{"formula": "antipolar orthorhombic (Pbca) Hf0.5Zr0.5O2 with Ca on 3.12% of the cation sites and compensating vacancies on 1.56% of the O sites", "case": "clamped to the polar phase's (001) plane at +3% biaxial strain, in its own lowest orientation, one quasi-random Zr16Hf15CaO63 cell", "xc": "PBEsol", "remark": "not checked against measurements", "energy relative to the polar Pca21 film [meV per formula unit]": -30.4}
{"formula": "Ce:Hf0.5Zr0.5O2 in the non-polar Pbcn phase, 6.25% Ce on cation sites", "case": "epitaxially strained to the (001) plane of the polar phase at -2% biaxial strain, in its own lowest-energy orientation, single Hf15Zr15Ce2O64 SQS", "xc": "r2SCAN+rVV10", "remark": "not checked against measurements", "energy relative to the polar Pca21 film [meV per formula unit]": 52.1}